Calculated properties

When the reaction MoOCl3* + H2 → MoHOCl2* + HCl on disordered RuO2 layer on Ru(0001), with 3.8 OH per nm² (a model of ruthenium's native oxide), carrying the product of O-H* + MoOCl4 → O-MoOCl3* + HCl (A = 1.57 nm² per cell) is calculated with r2SCAN+rVV10 (remark: one patch of a glass that a learned potential made), the length of the new Mo-H bond in the product is 1.70 Å.
We ran r2SCAN+rVV10 on the reaction MoOCl3* + H2 → MoHOCl2* + HCl on amorphous TiO₂ with 4.1 OH per square nanometre, following O-H* + MoOCl₄ → O-MoOCl₃* + HCl (A = 1.46 nm² per cell) (remark: one patch of a glass that a learned potential made) and found that its length of the new Mo-H bond in the product is 1.68 Å.
When the reaction Mo(PhEt)(PhEt·H)* + H2 → MoH(PhEt)* + PhEt·H2 on amorphous Al₂O₃ at 7.2 OH·nm⁻² bearing the O-Mo(PhEt)(PhEt·H)* species left when Mo(PhEt)2 reacts with O-H* and the H goes onto one ethylbenzene ring (A = 2.22 nm² per cell) is calculated with r2SCAN+rVV10 (remark: one patch of a glass that a learned potential made; the slab has a lower form), the length of the new Mo-H bond in the product is 1.70 Å.
When the reaction Mo(NMe2)2(NMe2·H)* + H2 → MoH(NMe2)(NMe2·H)* + HNMe2 on amorphous Ta2O5 with 4.7 OH per nm², carrying the product of O-H* + Mo(NMe2)4 → O-Mo(NMe2)3* + HNMe2 (with further changes of bonds) (A = 1.27 nm² per cell) is calculated with r2SCAN+rVV10 (remark: one patch of a glass that a learned potential made; the precursor's own reaction is doubtful; the slab has a lower form), the length of the new Mo-H bond in the product is 1.74 Å.
When the reaction Mo(NMe2)3* + H2 → MoH(NMe2)2* + HNMe2 on amorphous MoO3 with 4.1 OH per nm² (a model of molybdenum's native oxide), carrying the product of O-H* + Mo(NMe2)4 → O-Mo(NMe2)3* + HNMe2 (A = 1.46 nm² per cell) is calculated with r2SCAN+rVV10 (remark: a structure isn't fully relaxed; its electronic state is in doubt; one patch of a glass that a learned potential made; the precursor's own reaction is doubtful), the length of the new Mo-H bond in the product is 1.73 Å.
We ran r2SCAN+rVV10 on the reaction Mo(CO)5* + H2 → Mo(CO)4(H2)* + CO on methylated amorphous SiO2 (a model of SiOCH), with 2.8 Si-CH3 and 1.4 OH per nm², carrying the product of Mo(CO)6 → Mo(CO)5* + CO (A = 1.45 nm² per cell) (remark: one patch of a glass that a learned potential made; the slab may have a lower form) and found that its length of the new Mo-H bond in the product is 1.98 Å.
We ran r2SCAN+rVV10 on the reaction Mo(PhEt)* + H2 → Mo(H2)* + PhEt (with the co-reactant's H-H bond parted) on hydroxylated monoclinic ZrO2(-111), with 4.5 bridging OH per nm², carrying the product of Mo(PhEt)2 → Mo(PhEt)* + PhEt (A = 1.33 nm² per cell) (remark: the precursor's own reaction is doubtful) and found that its length of the new Mo-H bond in the product is 1.70 Å.
We ran r2SCAN+rVV10 on the reaction MoOF3* + H2 → MoHOF2* + HF on AlN(0001) (3 NH₂ + 1 NH₃ on every four surface Al atoms) with the surface product of N-H* + MoOF₄ → N-MoOF₃* + HF (A = 1.00 nm² per cell) (remark: the polar slab has an unscreened field; the precursor's own reaction is doubtful; the reference surface relaxed to a lower form) and found that its length of the new Mo-H bond in the product is 1.76 Å.